Crystal & Case & Method & Nearest nonbonded approach of adsorbate N to surface Si [angstrom] & Maximum adsorption-induced F–N bond length change [angstrom] \\
\hline
NF$_3$ on F-functionalized α-cristobalite SiO$_2$(101) (4.9 F per nm²) & coverage 0.61 per nm², intact & r²SCAN+rVV10 & 3.35 & -0.005 \\